DFT results

formula & symmetry & case & method & result \\
\hline
wurtzite MgO & P63mc & +2% biaxial strain in the (11-20) plane & r²SCAN & electron band mass 0.36 m₀ \\
delafossite AgTaN$_{2}$ & R$\bar{3}$m & biaxially strained by +0.5% in the (11$\bar{2}$0) plane & PBEsol & m$_{h}$* (harmonic average over directions) 0.330 m₀ \\